According to r2SCAN meta-GGA, Fe9 Sc2 Zr1 (space group R-3m, #166) has a second-order elastic constant C11 of 235 GPa, a second-order elastic constant C12 of 80.3 GPa, a second-order elastic constant C13 of 74.3 GPa, a second-order elastic constant C33 of 254 GPa, a second-order elastic constant C44 of 68.3 GPa and a second-order elastic constant C14 of 8.0 GPa.

At the r2SCAN+rVV10 level, C9H12BIO5 (space group P-1, #2) shows a second-order elastic constant C11 of 29.3 GPa, a second-order elastic constant C12 of 8.8 GPa, a second-order elastic constant C13 of 9.8 GPa, a second-order elastic constant C22 of 24.0 GPa, a second-order elastic constant C23 of 14.8 GPa and a second-order elastic constant C33 of 30.0 GPa.

According to r2SCAN meta-GGA, Ni6 Sn1 Te2 (space group I4mm, #107) has a second-order elastic constant C11 of 182 GPa, a second-order elastic constant C12 of 74.0 GPa, a second-order elastic constant C13 of 98.5 GPa, a second-order elastic constant C33 of 177 GPa, a second-order elastic constant C44 of 63.1 GPa and a second-order elastic constant C66 of 44.1 GPa.

At the r2SCAN+rVV10 level, C2H4F2O6Pb2S2 (space group C2/c, #15) shows a second-order elastic constant C44 of 14.7 GPa, a second-order elastic constant C55 of 17.0 GPa, a second-order elastic constant C66 of 24.8 GPa, a second-order elastic constant C15 of 6.0 GPa, a second-order elastic constant C25 of 5.6 GPa and a second-order elastic constant C35 of 4.7 GPa.

According to r2SCAN meta-GGA, Ga3 Rh4 Zn1 (space group R-3m, #166) has a second-order elastic constant C11 of 340 GPa, a second-order elastic constant C12 of 150 GPa, a second-order elastic constant C13 of 144 GPa, a second-order elastic constant C33 of 344 GPa, a second-order elastic constant C44 of 91.7 GPa and a second-order elastic constant C14 of -5.4 GPa.

At the r2SCAN meta-GGA level, Ge7 Si9 (space group P1, #1) shows a second-order elastic constant C44 of 48.5 GPa, a second-order elastic constant C55 of 76.6 GPa, a second-order elastic constant C66 of 76.7 GPa, a second-order elastic constant C14 of 0.0 GPa, a second-order elastic constant C15 of 0.0 GPa and a second-order elastic constant C16 of -0.1 GPa.

According to r2SCAN+rVV10, Au2 Cu1 Rb1 S2 (space group C2/m, #12) has a second-order elastic constant C46 of 3.9 GPa.

According to r2SCAN meta-GGA, Ca13 Pd2 (space group P-1, #2) has a second-order elastic constant C24 of -0.8 GPa, a second-order elastic constant C25 of -1.1 GPa, a second-order elastic constant C26 of -2.2 GPa, a second-order elastic constant C34 of -0.1 GPa, a second-order elastic constant C35 of 1.8 GPa and a second-order elastic constant C36 of 1.0 GPa.

At the r2SCAN meta-GGA level, Ir1 Mo1 Rh4 (space group Cmmm, #65) shows a second-order elastic constant C44 of 193 GPa, a second-order elastic constant C55 of 224 GPa and a second-order elastic constant C66 of 192 GPa.

According to r2SCAN meta-GGA, ZrTiO4 (space group P1) has a second-order elastic constant C44 of 56.3 GPa, a second-order elastic constant C55 of 94.9 GPa, a second-order elastic constant C66 of 74.4 GPa, a second-order elastic constant C14 of 17.8 GPa, a second-order elastic constant C15 of -13.3 GPa and a second-order elastic constant C16 of 18.3 GPa.

According to r2SCAN+rVV10, Sb4 Sn3 (space group P-43m, #215) has a second-order elastic constant C11 of 52.4 GPa, a second-order elastic constant C12 of 25.7 GPa and a second-order elastic constant C44 of 22.4 GPa.

According to r2SCAN+rVV10, PdS2O6F2 (space group P-3) has a second-order elastic constant C15 of 1.6 GPa.

According to r2SCAN+rVV10, Ag3BiSe3 (space group R-3) has a second-order elastic constant C11 of 51.5 GPa, a second-order elastic constant C12 of 27.7 GPa, a second-order elastic constant C13 of 28.1 GPa, a second-order elastic constant C33 of 73.9 GPa, a second-order elastic constant C44 of 27.4 GPa and a second-order elastic constant C14 of 1.3 GPa.

At the r2SCAN+U level, Cr1 Fe1 O12 V4 (space group C2, #5) shows a second-order elastic constant C11 of 119 GPa, a second-order elastic constant C12 of 63.9 GPa, a second-order elastic constant C13 of 40.3 GPa, a second-order elastic constant C22 of 129 GPa, a second-order elastic constant C23 of 43.3 GPa and a second-order elastic constant C33 of 115 GPa.

According to r2SCAN meta-GGA, Al2 Au2 Dy1 (space group P4/nmm, #129) has a second-order elastic constant C11 of 166 GPa, a second-order elastic constant C12 of 73.5 GPa, a second-order elastic constant C13 of 96.9 GPa, a second-order elastic constant C33 of 165 GPa, a second-order elastic constant C44 of 43.8 GPa and a second-order elastic constant C66 of 33.6 GPa.

According to r2SCAN meta-GGA, Ca1 O8 P2 Sn1 (space group C2/m, #12) has a second-order elastic constant C44 of 67.8 GPa, a second-order elastic constant C55 of 52.0 GPa, a second-order elastic constant C66 of 45.5 GPa, a second-order elastic constant C15 of -25.9 GPa, a second-order elastic constant C25 of -19.8 GPa and a second-order elastic constant C35 of -14.6 GPa.

At the r2SCAN meta-GGA level, paracelsian (BaAl2Si2O8) shows a second-order elastic constant C11 of 128 GPa, a second-order elastic constant C12 of 52.9 GPa, a second-order elastic constant C13 of 56.2 GPa, a second-order elastic constant C22 of 144 GPa, a second-order elastic constant C23 of 47.3 GPa and a second-order elastic constant C33 of 88.6 GPa.

According to r2SCAN meta-GGA, Ac1 K2 La1 O4 (space group P2/m, #10) has a second-order elastic constant C44 of 23.7 GPa, a second-order elastic constant C55 of 23.3 GPa, a second-order elastic constant C66 of 50.3 GPa, a second-order elastic constant C15 of 2.3 GPa, a second-order elastic constant C25 of -1.9 GPa and a second-order elastic constant C35 of 0.0 GPa.

According to r2SCAN meta-GGA, P3 S1 Sc4 (space group Pm-3m, #221) has a second-order elastic constant C11 of 239 GPa, a second-order elastic constant C12 of 38.2 GPa and a second-order elastic constant C44 of 61.6 GPa.

According to r2SCAN+U, CaFeSiO5 (space group C2/c) (remark: elastically unstable) has a second-order elastic constant C44 of -38.9 GPa, a second-order elastic constant C55 of 79.4 GPa, a second-order elastic constant C66 of 60.6 GPa, a second-order elastic constant C15 of 30.8 GPa, a second-order elastic constant C25 of 44.2 GPa and a second-order elastic constant C35 of -4.8 GPa.

At the r2SCAN+rVV10 level, Cs2Pb3Br8 (space group C2/m) (remark: elastically unstable) shows a second-order elastic constant C44 of 2.9 GPa, a second-order elastic constant C55 of 6.0 GPa, a second-order elastic constant C66 of -0.5 GPa, a second-order elastic constant C15 of -0.6 GPa, a second-order elastic constant C25 of 0.9 GPa and a second-order elastic constant C35 of 3.6 GPa.

At the r2SCAN meta-GGA level, Co1 Ga3 Ni2 (space group P4/mmm, #123) shows a second-order elastic constant C11 of 214 GPa, a second-order elastic constant C12 of 166 GPa, a second-order elastic constant C13 of 145 GPa, a second-order elastic constant C33 of 247 GPa, a second-order elastic constant C44 of 101 GPa and a second-order elastic constant C66 of 106 GPa.

At the r2SCAN meta-GGA level, Ca2 Cu1 O8 Rh3 (space group Cm, #8) shows a second-order elastic constant C44 of 20.5 GPa, a second-order elastic constant C55 of 15.6 GPa, a second-order elastic constant C66 of 49.3 GPa, a second-order elastic constant C15 of -16.7 GPa, a second-order elastic constant C25 of -7.6 GPa and a second-order elastic constant C35 of -12.8 GPa.

According to r2SCAN+rVV10, C24H20BCs (space group I-42m) has a second-order elastic constant C11 of 13.2 GPa, a second-order elastic constant C12 of 7.2 GPa, a second-order elastic constant C13 of 4.8 GPa, a second-order elastic constant C33 of 21.6 GPa, a second-order elastic constant C44 of 2.3 GPa and a second-order elastic constant C66 of 8.9 GPa.

According to r2SCAN meta-GGA, Au1 C2 La2 (space group C2/c, #15) (remark: elastically unstable) has a second-order elastic constant C46 of -18.6 GPa.

At the r2SCAN meta-GGA level, Co1 Cu1 Se4 (space group P2_1/c, #14) shows a second-order elastic constant C44 of 48.1 GPa, a second-order elastic constant C55 of 44.9 GPa, a second-order elastic constant C66 of 45.7 GPa, a second-order elastic constant C15 of 4.7 GPa, a second-order elastic constant C25 of -0.1 GPa and a second-order elastic constant C35 of 1.5 GPa.

At the r2SCAN meta-GGA level, shirokshinite (KNaMg2Si4O10F2) shows a second-order elastic constant C46 of -0.8 GPa.

According to r2SCAN meta-GGA, ScRh4Si2 (space group Pnma) has a second-order elastic constant C44 of 130 GPa, a second-order elastic constant C55 of 51.3 GPa and a second-order elastic constant C66 of 92.9 GPa.

At the r2SCAN+U level, inverse spinel CuFe2O4 (space group Imma) shows a second-order elastic constant C44 of 70.7 GPa, a second-order elastic constant C55 of 70.3 GPa and a second-order elastic constant C66 of 48.0 GPa.

According to r2SCAN meta-GGA, In2 Pd2 Zn1 (space group Immm, #71) has a second-order elastic constant C11 of 160 GPa, a second-order elastic constant C12 of 110 GPa, a second-order elastic constant C13 of 73.2 GPa, a second-order elastic constant C22 of 168 GPa, a second-order elastic constant C23 of 75.8 GPa and a second-order elastic constant C33 of 147 GPa.

According to r2SCAN meta-GGA, Cr1 In3 Mg2 S8 (space group R-3m, #166) has a second-order elastic constant C11 of 125 GPa, a second-order elastic constant C12 of 56.3 GPa, a second-order elastic constant C13 of 46.2 GPa, a second-order elastic constant C33 of 130 GPa, a second-order elastic constant C44 of 26.2 GPa and a second-order elastic constant C14 of 11.6 GPa.

At the r2SCAN meta-GGA level, La2NiSnN (space group P21/m) shows a second-order elastic constant C46 of -3.2 GPa.